Cr on Ta's site in B-Ta2O5 (C2/c) was studied in r2SCAN, where its unpaired electrons (charge +1) equals 0.0, its unpaired electrons (charge 0) equals 1, its unpaired electrons (charge -1) equals 2, its unpaired electrons (charge -2) equals 3, its local moment on the Cr atom (charge 0, in its PAW sphere) equals 1.10 μB and its local moment on the Cr atom (charge -1, in its PAW sphere) equals 1.88 μB.
an O vacancy near the interface of amorphous SiO2 on amorphous InGaZnO4 (model 2) (5.2 Å into the amorphous InGaZnO4 from interface 1, at a site bonded to 1 Ga + 1 In + 2 Zn) was studied in r2SCAN (remark: one site in one model; shallow levels aren't counted; a nearby site is lower; a lower state of another sort isn't counted; a lower structure may be missing), where its stable charge across the gap of amorphous InGaZnO4 equals 2 e.